Computed values

Formula & Space group & System & Theory & Workfunction [eV] \\
\hline
tetragonal Rh2MnSb & - & (112) face & r²SCAN & 4.44 \\
Mn3Pt5 & Cmmm, no. 65 & (221) face & r²SCAN & 4.95 \\